First-principles data

orthorhombic Mg₆Pd₅Sn (No. 71) was studied in r2SCAN meta-GGA, where its elastic shear modulus equals 29.2 GPa, its Young's modulus (Y) equals 79.2 GPa, its Poisson ratio equals 0.36, its mass density equals 6.60 g/cm3, its incompressibility K equals 92.2 GPa and its AU equals 5.5.

Within r2SCAN meta-GGA, orthorhombic Er₂ReC₂ (No. 62) is found to have an elastic shear modulus of 84.4 GPa, a Young's modulus (Y) of 210 GPa, a Poisson ratio of 0.24, a mass density of 11.3 g/cm3, an incompressibility K of 137 GPa and an AU of 0.30.